{"formula": "cobalt interstitial in methylated silica glass (SiCOH) with two methyls per three silicon atoms", "case": "charge state +2, ground-state site in each structural model, averaged over models", "xc": "r2SCAN", "remark": "this method missed its lab check; the glass is a bond-switching model", "NN distance around Co [Å]": 2.03}
{"formula": "extra Co atom in organosilicate low-k glass (SiCOH) with one methyl group bonded to each Si", "case": "charge state 0, ground-state site in each structural model, averaged over models", "xc": "r2SCAN", "remark": "this method missed its lab check; the glass is a bond-switching model", "NN distance around Co [Å]": 1.54}
{"formula": "W (tungsten)", "sg": "Im-3m", "case": "substitutional Co on the W site at the 1/2⟨111⟩ screw dislocation, Burgers vector b = 1/2⟨111⟩, ξ = ⟨111⟩, linear defect density of 1 per 8.2 Å", "xc": "PBEsol", "nearest-neighbor distance of Co at the dislocation core [Å]": 2.54, "q_Löwdin(Co) at the dislocation core [e]": 0.38, "distance from the dislocation core center to the most stable site [Å]": 1.6, "excess Voronoi cell volume at its preferred segregation site in the solute-free core [%]": 3.4}
{"formula": "extra Co atom in amorphous hydrogenated SiC (SiC:H) containing 42% H", "case": "charge state +1, ground-state site in each structural model, averaged over models", "xc": "r2SCAN", "remark": "this method missed its lab check; the glass is a bond-switching model", "NN distance around Co [Å]": 1.58}
{"formula": "Al", "sg": "Fm-3m", "case": "Co on Al's site at the 1/2⟨110⟩ edge dislocation, Burgers vector 1/2⟨110⟩, line along ⟨112⟩, glide plane (111), one defect per 9.8 Å of line", "xc": "PBEsol", "dNN(Co) in the bulk [Å]": 2.73, "Löwdin atomic charge on Co (bulk) [e]": 0.52}
{"formula": "Co interstitial in hydrogenated amorphous silicon carbonitride (a-SiCN:H, 39 at.% H)", "case": "charge state 0, ground-state site in each structural model, averaged over models", "xc": "r2SCAN", "remark": "this method missed its lab check; the glass is a bond-switching model", "NN distance around Co [Å]": 1.70}
{"formula": "Ge (germanium)", "sg": "Fd-3m", "case": "interstitial cobalt atom at a pure-edge Lomer dislocation, Burgers vector 1/2⟨110⟩, line along ⟨110⟩, glide plane (001), core structure: 5/7 ring, one defect per 16.1 Å of line", "xc": "r2SCAN", "remark": "the crystal between the cell's cores is strongly sheared", "shortest interatomic distance to Co at the core in charge state +1 [Å]": 2.45, "Löwdin atomic charge of Co at the dislocation core (defect charge state +1) [e]": 0.80, "Hirshfeld moment on the Co atom at the dislocation core (q = +1) [μB]": 1.78, "distance r from the core center, most stable site, charge state +1 [Å]": 4.9, "excess Voronoi volume of its most stable site in the clean dislocation core, for charge state +1 [%]": 4.6}
{"formula": "excess Co atom in non-crystalline Si3N4", "case": "charge state +1, ground-state site in each structural model, averaged over models", "xc": "r2SCAN", "remark": "this method missed its lab check; a learned potential made the glass; the guest binds to a flaw of the glass in some cells", "NN distance around Co [Å]": 1.96}
{"formula": "an extra Co atom in amorphous HfSiO4", "case": "charge -1, mean over cells' lowest sites", "xc": "r2SCAN", "remark": "this method missed its lab check; a learned potential made the glass", "NN distance around Co [Å]": 1.95}